r2SCAN meta-GGA predicts that InGa6Al in Amm2 has a per-atom electron population of the occupied Ga(4p) states of 1.8, a gallium 4p band centre (filled states only, Fermi level at zero) of -3.99 eV, a per-atom electron population of the occupied Al(3p) states of 1.8 and an aluminum 3p band centre (filled states only, Fermi level at zero) of -4.40 eV.

r2SCAN+rVV10 predicts that Ag2 Se4 Ta1 in P-42m has a per-atom electron population of the occupied Ag(4d) states of 9.7, a silver 4d band centre (filled states only, Fermi level at zero) of -3.88 eV, a per-atom electron population of the occupied Ta(5d) states of 3.8, a per-atom electron population of the occupied Se(4p) states of 4.5 and a selenium 4p band centre (filled states only, Fermi level at zero) of -2.34 eV.

r2SCAN meta-GGA predicts that Ag1 F6 Sr1 Tl1 in P42nm has a per-atom electron population of the occupied F(2p) states of 5.7 and a fluorine 2p band centre (filled states only, valence band top at zero) of -3.68 eV.

r2SCAN meta-GGA gives Ag1 Sc1 Ti1 in Cmcm a per-atom electron population of the occupied Sc(3d) states of 1.9, a scandium 3d band centre (filled states only, Fermi level at zero) of -1.44 eV, a per-atom electron population of the occupied Ti(3d) states of 2.9, a titanium 3d band centre (filled states only, Fermi level at zero) of -0.98 eV, a per-atom electron population of the occupied Ag(4d) states of 9.7 and a silver 4d band centre (filled states only, Fermi level at zero) of -5.38 eV.

r2SCAN meta-GGA predicts that As4 Hf1 Ni1 Pd3 Ti2 in Pm has a per-atom electron population of the occupied Pd(4d) states of 9.2, a palladium 4d band centre (filled states only, Fermi level at zero) of -3.94 eV, a per-atom electron population of the occupied As(4s) states of 1.6, an arsenic 4s band centre (filled states only, Fermi level at zero) of -12.19 eV, a per-atom electron population of the occupied As(4p) states of 3.8 and an arsenic 4p band centre (filled states only, Fermi level at zero) of -4.30 eV.

r2SCAN meta-GGA predicts that In3 Mg3 Ni1 Pt2 in P-62m has a per-atom electron population of the occupied Ni(3d) states of 9.0, a nickel 3d band centre (filled states only, Fermi level at zero) of -1.76 eV, a per-atom electron population of the occupied Pt(5d) states of 9.3, a platinum 5d band centre (filled states only, Fermi level at zero) of -3.17 eV, a per-atom electron population of the occupied In(5s) states of 1.3 and an indium 5s band centre (filled states only, Fermi level at zero) of -5.90 eV.

r2SCAN+U gives Cs1 Mn1 O8 P2 in C2/m a per-atom electron population of the occupied O(2p) states of 4.9 and an oxygen 2p band centre (filled states only, valence band top at zero) of -2.78 eV.

r2SCAN meta-GGA gives Ga3 Ni1 Rh2 Zr3 in P-62m a per-atom electron population of the occupied Ga(4s) states of 1.2, a gallium 4s band centre (filled states only, Fermi level at zero) of -6.82 eV, a per-atom electron population of the occupied Ga(4p) states of 2.4 and a gallium 4p band centre (filled states only, Fermi level at zero) of -2.89 eV.

r2SCAN meta-GGA gives Dy2RuB6 in Pbam a per-atom electron population of the occupied Dy(5d) states of 2.0, a dysprosium 5d band centre (filled states only, Fermi level at zero) of -4.10 eV, a per-atom electron population of the occupied Ru(4d) states of 7.0, a ruthenium 4d band centre (filled states only, Fermi level at zero) of -3.37 eV, a per-atom electron population of the occupied B(2p) states of 2.4 and a boron 2p band centre (filled states only, Fermi level at zero) of -4.36 eV.

r2SCAN meta-GGA gives Al1 La2 Rh4 Si3 in P-4m2 a per-atom electron population of the occupied Al(3p) states of 1.9, an aluminum 3p band centre (filled states only, Fermi level at zero) of -3.68 eV, a per-atom electron population of the occupied Si(3p) states of 2.7 and a silicon 3p band centre (filled states only, Fermi level at zero) of -3.55 eV.

r2SCAN+U+rVV10 gives Tl3VBr7 in C2 a per-atom electron population of the occupied Tl(6s) states of 1.8, a thallium 6s band centre (filled states only, Fermi level at zero) of -4.38 eV, a per-atom electron population of the occupied Tl(6p) states of 0.9, a per-atom electron population of the occupied V(3d) states of 3.5, a vanadium 3d band centre (filled states only, Fermi level at zero) of -2.42 eV and a per-atom electron population of the occupied Br(4p) states of 5.3.

r2SCAN meta-GGA gives Ag1 Ca1 Cu1 Ga2 in I-4m2 a per-atom electron population of the occupied Ga(4p) states of 2.8 and a gallium 4p band centre (filled states only, Fermi level at zero) of -2.55 eV.

r2SCAN+rVV10 gives C12H15N3S in P-1 a per-atom electron population of the occupied S(3p) states of 4.4 and a sulfur 3p band centre (filled states only, valence band top at zero) of -1.27 eV.

r2SCAN meta-GGA gives Ga1 Mg3 in P63/mmc a per-atom electron population of the occupied Ga(4s) states of 1.7, a gallium 4s band centre (filled states only, Fermi level at zero) of -6.23 eV, a per-atom electron population of the occupied Ga(4p) states of 3.6 and a gallium 4p band centre (filled states only, Fermi level at zero) of -2.62 eV.

r2SCAN+rVV10 gives TlTe2S4 in C2 a per-atom electron population of the occupied Tl(6s) states of 1.9, a thallium 6s band centre (filled states only, valence band top at zero) of -4.26 eV, a per-atom electron population of the occupied Tl(6p) states of 1.0, a per-atom electron population of the occupied Te(5s) states of 1.9, a tellurium 5s band centre (filled states only, valence band top at zero) of -11.46 eV and a per-atom electron population of the occupied Te(5p) states of 3.2.

r2SCAN meta-GGA gives Al3 Ge2 Pd1 Zr3 in P-62m a per-atom electron population of the occupied Ge(4s) states of 1.2, a germanium 4s band centre (filled states only, Fermi level at zero) of -9.74 eV, a per-atom electron population of the occupied Ge(4p) states of 3.0 and a germanium 4p band centre (filled states only, Fermi level at zero) of -3.73 eV.

r2SCAN meta-GGA predicts that Ag3 Ga1 Y1 in Pmmn has a per-atom electron population of the occupied Y(4d) states of 2.2, an yttrium 4d band centre (filled states only, Fermi level at zero) of -2.37 eV, a per-atom electron population of the occupied Ag(4d) states of 9.8, a silver 4d band centre (filled states only, Fermi level at zero) of -5.15 eV, a per-atom electron population of the occupied Ga(4s) states of 1.4 and a gallium 4s band centre (filled states only, Fermi level at zero) of -6.62 eV.

r2SCAN meta-GGA predicts that Co1 Ga2 Se4 in I-4 has a per-atom electron population of the occupied Co(3d) states of 7.4, a cobalt 3d band centre (filled states only, valence band top at zero) of -2.28 eV, a per-atom electron population of the occupied Ga(4s) states of 1.0, a gallium 4s band centre (filled states only, valence band top at zero) of -7.11 eV, a per-atom electron population of the occupied Ga(4p) states of 1.7 and a per-atom electron population of the occupied Se(4p) states of 4.5.

r2SCAN+U predicts that B4 Fe3 Li4 Mn1 O12 in P1 has a per-atom electron population of the occupied Mn(3d) states of 5.2, a manganese 3d band centre (filled states only, valence band top at zero) of -2.77 eV, a per-atom electron population of the occupied Fe(3d) states of 6.2, an iron 3d band centre (filled states only, valence band top at zero) of -3.46 eV, a per-atom electron population of the occupied B(2p) states of 1.0 and a boron 2p band centre (filled states only, valence band top at zero) of -6.23 eV.

r2SCAN meta-GGA gives Sb1 Zn2 Zr5 in I4/mcm a per-atom electron population of the occupied Zr(4d) states of 3.3, a zirconium 4d band centre (filled states only, Fermi level at zero) of -1.55 eV, a per-atom electron population of the occupied Zn(3d) states of 9.9, a zinc 3d band centre (filled states only, Fermi level at zero) of -7.11 eV, a per-atom electron population of the occupied Sb(5s) states of 1.5 and an antimony 5s band centre (filled states only, Fermi level at zero) of -10.40 eV.

r2SCAN meta-GGA predicts that Cu4 Nb1 Ni15 in P4/mmm has a per-atom electron population of the occupied Nb(4d) states of 4.4, a niobium 4d band centre (filled states only, Fermi level at zero) of -3.57 eV, a per-atom electron population of the occupied Ni(3d) states of 8.8, a nickel 3d band centre (filled states only, Fermi level at zero) of -2.01 eV, a per-atom electron population of the occupied Cu(3d) states of 9.7 and a copper 3d band centre (filled states only, Fermi level at zero) of -3.02 eV.

r2SCAN meta-GGA predicts that Ga2 Mn2 Zn1 in C2/m has a per-atom electron population of the occupied Mn(3d) states of 5.6, a manganese 3d band centre (filled states only, Fermi level at zero) of -3.19 eV, a per-atom electron population of the occupied Zn(3d) states of 10, a zinc 3d band centre (filled states only, Fermi level at zero) of -7.54 eV, a per-atom electron population of the occupied Ga(4s) states of 1.3 and a gallium 4s band centre (filled states only, Fermi level at zero) of -6.60 eV.

r2SCAN meta-GGA predicts that Sc3IrC4 in C2/m has a per-atom electron population of the occupied Sc(3d) states of 1.8, a scandium 3d band centre (filled states only, Fermi level at zero) of -3.29 eV, a per-atom electron population of the occupied Ir(5d) states of 7.7, an iridium 5d band centre (filled states only, Fermi level at zero) of -3.76 eV, a per-atom electron population of the occupied C(2p) states of 3.3 and a carbon 2p band centre (filled states only, Fermi level at zero) of -4.79 eV.

r2SCAN meta-GGA gives PdPtAuBi in F-43m a per-atom electron population of the occupied Bi(6s) states of 1.8, a bismuth 6s band centre (filled states only, Fermi level at zero) of -11.14 eV, a per-atom electron population of the occupied Bi(6p) states of 3.1 and a bismuth 6p band centre (filled states only, Fermi level at zero) of -4.43 eV.

r2SCAN meta-GGA gives Ge1 Rh1 Y1 in Pnma a per-atom electron population of the occupied Y(4d) states of 2.1, an yttrium 4d band centre (filled states only, Fermi level at zero) of -2.49 eV, a per-atom electron population of the occupied Rh(4d) states of 8.3, a rhodium 4d band centre (filled states only, Fermi level at zero) of -2.68 eV, a per-atom electron population of the occupied Ge(4s) states of 1.3 and a germanium 4s band centre (filled states only, Fermi level at zero) of -9.20 eV.

r2SCAN meta-GGA predicts that Cu1 Ge3 Zr5 in P63/mcm has a per-atom electron population of the occupied Zr(4d) states of 3.1, a zirconium 4d band centre (filled states only, Fermi level at zero) of -1.89 eV, a per-atom electron population of the occupied Cu(3d) states of 9.6, a copper 3d band centre (filled states only, Fermi level at zero) of -3.47 eV, a per-atom electron population of the occupied Ge(4s) states of 1.3 and a germanium 4s band centre (filled states only, Fermi level at zero) of -8.80 eV.

r2SCAN meta-GGA gives Mg1 P2 Si1 in Pna21 a per-atom electron population of the occupied Si(3p) states of 2.4, a per-atom electron population of the occupied P(3p) states of 4.2 and a phosphorus 3p band centre (filled states only, valence band top at zero) of -2.32 eV.

r2SCAN meta-GGA predicts that LaPd3PtB in P6/mmm has a per-atom electron population of the occupied Pt(5d) states of 9.1, a platinum 5d band centre (filled states only, Fermi level at zero) of -2.55 eV, a per-atom electron population of the occupied B(2p) states of 2.4 and a boron 2p band centre (filled states only, Fermi level at zero) of -4.57 eV.

r2SCAN+rVV10 predicts that Bi2 In4 Sn3 in C2/m has a per-atom electron population of the occupied Sn(5p) states of 2.4, a tin 5p band centre (filled states only, Fermi level at zero) of -2.98 eV, a per-atom electron population of the occupied Bi(6s) states of 1.8, a bismuth 6s band centre (filled states only, Fermi level at zero) of -10.77 eV, a per-atom electron population of the occupied Bi(6p) states of 3.0 and a bismuth 6p band centre (filled states only, Fermi level at zero) of -2.70 eV.

r2SCAN meta-GGA gives Bi1 Ga2 In6 in C2/m a per-atom electron population of the occupied In(5s) states of 1.3, an indium 5s band centre (filled states only, Fermi level at zero) of -4.54 eV, a per-atom electron population of the occupied In(5p) states of 1.6, an indium 5p band centre (filled states only, Fermi level at zero) of -3.68 eV, a per-atom electron population of the occupied Ga(4s) states of 1.2 and a gallium 4s band centre (filled states only, Fermi level at zero) of -5.77 eV.

r2SCAN+rVV10 gives Ac1 H2 I3 in C2/m a per-atom electron population of the occupied Ac(6d) states of 1.7, a per-atom electron population of the occupied Ac(5f) states of 0.5, an actinium 5f band centre (filled states only, valence band top at zero) of -1.86 eV, a per-atom electron population of the occupied H(1s) states of 1.0, a hydrogen 1s band centre (filled states only, valence band top at zero) of -4.41 eV and a per-atom electron population of the occupied I(5p) states of 5.3.

r2SCAN meta-GGA gives Cu1 F5 Sr1 in C2/c a per-atom electron population of the occupied Cu(3d) states of 8.6, a copper 3d band centre (filled states only, valence band top at zero) of -3.38 eV, a per-atom electron population of the occupied F(2p) states of 5.7 and a fluorine 2p band centre (filled states only, valence band top at zero) of -1.89 eV.